First-principles data

Cs2Rb2Ag2PAs (Pm) was studied in MACE-MPA-0 (machine-learned potential), where its volume equals 34.7 Å³ per atom.
Within DFT (PBEsol), PbCd3Se2Te2 (Amm2) is found to have a volume of 31.6 Å³ per atom.
Ag2BiSbSe4 (Imma) was studied in DFT (PBEsol), where its volume equals 23.4 Å³ per atom.
Within DFT (PBEsol), SrMg2As2 (strontium magnesium arsenide) (P-3m1) is found to have a volume of 24.5 Å³ per atom.